Compound	Symmetry	Theory	Enthalpy of formation [eV/atom]
TiWTa2Ge4Si4	C222	PBEsol	-0.36